r²SCAN predicts that S on Si's site at the 30° Shockley partial in Si in Fd-3m (Burgers vector 1/6⟨112⟩, line along ⟨110⟩, glide plane (111), core structure: glide set, with its core atoms paired along the line, one defect per 15.4 Å of line) has a nearest-neighbor distance of S at the dislocation core, charge state 0 of 2.22 Å, a Loewdin partial charge of the sulfur atom at the dislocation core, for overall defect charge 0 of -0.17 e, a distance of the lowest-energy site from the dislocation core centre, charge state 0 of 0.9 Å and a ΔV/V (Voronoi) of its most favorable site in the clean core (q = 0) of 1.1 %.

HSE predicts that Al on C's site next to N on C's site in C in Fd-3m (charge +1, spin 1/2, about Cs symmetry, nucleus: Al with 1 N at 1.76 Å and 3 C at 1.76 to 1.80 Å, part of the defect, 1.79 Å from the atom with the most spin) (remark: probably depends on the cell's size; the isotropic part lacks core polarization) has a principal ²⁷Al hyperfine coupling of smallest magnitude of 0.09 MHz, an intermediate-magnitude principal value of the ²⁷Al hyperfine tensor of -64.1 MHz and a principal ²⁷Al hyperfine coupling of largest magnitude of -66.2 MHz.